DFT results

According to PBEsol, a neutral Mg-on-Y antisite in C14 Mg2Y (P63/mmc) (36-atom cell, Y-rich) has a defect formation enthalpy ΔHf of 0.26 eV. According to PET-OMat-S (machine-learned potential), a (010) slab of monoclinic barium gallium arsenide BaGa2As2 (P21/c) (d_slab = 15.2 Å) has a surface energy σ of 0.68 J/m². At the optB88-vdW level, a two-dimensional structure of monoclinic zirconium tin sulfide ZrSnS4 (P2/m) (2-layer slab) shows an E_vac − E_VBM of 6.81 eV. According to HSE06@PBE, a (100) slab of orthorhombic SiGe (Pmma) (4.0 Å thick hydrogen-passivated film) has a calculated electronic band gap of 2.84 eV. In experiments on Si0.5Ge0.5 (alloy, amorphous), the optical gap is 1.43 eV (film, hydrogenated a-Si,Ge:H, about 50 at.% Ge, magnetron sputtered, Tauc plot). At the PET-OMat-S (machine-learned potential) level, a (010) slab of monoclinic GeSi2N4 (P21/m) (d_slab = 4.4 Å) shows a surface energy σ of 2.50 J/m². According to revTPSS, Janus SnSSe (P3m1) (remark: doubtful: it includes the strain energy of another functional's geometry) has a formation enthalpy of -0.42 eV per atom. According to r2SCAN, a neutral W vacancy in TaWC (P3m1) (27-atom cell, from the pure elements) has a defect formation enthalpy ΔHf of 3.06 eV. At the PBEsol level, GaAl2As3 (Immm) shows a calculated electronic band gap of 0.00 eV. At the r2SCAN level, a two-dimensional structure of orthorhombic tungsten molybdenum oxide WMoO6 (Pmn21) (1L) (remark: doubtful: it includes the strain energy of another functional's geometry) shows a formation enthalpy of -2.13 eV per atom. According to r2SCAN, hexagonal HfCr2 intermetallic (P63/mmc) has a cell volume per atom of 14.6 Å^3/atom. At the LDA level, a (100) slab of monoclinic NaN3 (d_slab = 17.7 Å) (remark: doubtful: it includes the strain energy of another functional's geometry) shows a surface energy σ of 0.26 J/m². According to PBE+D3, a (100) slab of tetragonal Sr2Bi intermetallic (I4/mmm) (d_slab = 7.5 Å) has a calculated electronic band gap of 0.00 eV. At the PBEsol level, trigonal calcium silver gallium antimonide CaAgGaSb2 (P3m1) shows a cell volume per atom of 26.1 Å^3/atom. At the LDA level, a (11-20) slab of ilmenite-type LiAsO3 (d_slab = 9.6 Å) shows a mean nearest-neighbour distance of 1.815 Å, a z_max − z_min of the slab's atomic positions of 9.543 Å and a shortest interatomic distance d_min of 1.664 Å. At the PBE level, rhombohedral chromium iron oxide CrFeO3 (R-3) shows a calculated energy gap between occupied and unoccupied states of 0.095 eV. At the RPBE level, neutral antisite antimony on the indium sublattice (Sb_In) (next to 1 As and 3 Sb) in monoclinic In3Al2As2Sb3 (Cm) (periodic cell with 30 atoms) (remark: doubtful) shows a net spin magnetic moment per cell of 0.182 μB and a largest local magnetic moment (spin contribution) of 0.029 μB.